Simulation summary

Task: estimate the harmonic transition-state theory on r2SCAN+rVV10//rev-vdW-DF2 result for the reaction H2* → 2 H* on Si-terminated PtSi(011) (axes b < a < c) precovered with 11.4 F per nm² (1.58 nm² cell) (remark: the same calculation in rev-vdW-DF2 missed its lab check on clean surfaces' barriers; the layer has a lower arrangement that the search missed; the surface itself rearranges; counts from the reactant's rearranged layer; the search may have missed a lower arrangement of the layer; may include a further rebuilding of the surface; the layer is metastable).
Answer: log10 of the reactive sticking coefficient at 300 °C, neglecting site blocking by the layer -12.7

Task: estimate the r2SCAN on HSE06 geometries result for a complex of a Zr dopant on an Al site and a B dopant on an Al site in wurtzite AlN (charge -1, spin 1, about Cs symmetry, nucleus: Zr with 5 N at 2.13 to 2.60 Å, part of the defect and with the most spin) (remark: sensitive to the k-mesh).
Answer: local spin population from Voronoi analysis 0.939 electrons

Q: What does LAK on r2SCAN geometries give for an In atom (neighbours O at 2.16, 2.18, 2.19, 2.25, 2.29 and 2.46 Å; H at 2.11 Å; nearest metal In at 3.15 Å; 2.11 Å from the defect) at interstitial H (charge -1; as H on metal; nearest metals In at 2.1 Å, In at 2.2 Å, In at 2.4 Å, In at 2.5 Å and In at 3.2 Å) in In₂O₃ (amorphous) (remark: such values missed their lab check, which had only other elements; a learned potential made the glass; usually not the lowest form at this charge; includes a lasting rearrangement of the glass)?
A: The indium-115 quadrupolar coupling C_Q is 156 MHz and the quadrupole asymmetry parameter η is 0.62.

Q: What does r2SCAN+rVV10//rev-vdW-DF2 give for the reaction Rh(EtCp)(chd)* + H* → Rh(chd)* + EtCpH* on Rh(211) (EtCpH: 1-ethylcyclopentadiene, chd: 1,3-cyclohexadiene) (remark: the same calculation in rev-vdW-DF2 missed its lab check; an adsorbate's ring lies on the surface, and has nearly left its metal; the path may rise further; only an estimate, as no saddle converged; the slab's lower magnetic state isn't used)?
A: The activation energy relative to the separately adsorbed reactants is 3.00 eV.